DFT results

Within PET-OMat-S (machine-learned potential), Al3AsBi3In in Amm2 is found to have a minimum optical phonon frequency ω_min at the Γ point (imaginary modes negative) of 29.25 cm-1.
Within PBEsol, O4Ra3Sr in Cmmm is found to have a minimum optical phonon frequency ω_min at the Γ point (imaginary modes negative) of -96.18 cm-1, a mean electronic dielectric constant ε_∞ of 4.318 and a zero-frequency electronic refractive index (directional average) of 2.078.
Al2In2NSb3 in P-4m2 was studied in PET-OMAD-S (machine-learned potential), where its minimum optical phonon frequency ω_min at the Γ point (imaginary modes negative) equals 41.77 cm-1.
Within MACE-MPA-0 (machine-learned potential), Ca2Mg2SiGe in Pmc21 (on the lattice of Sr2Mg2SiGe) is found to have a minimum optical phonon frequency ω_min at the Γ point (imaginary modes negative) of 88.64 cm-1.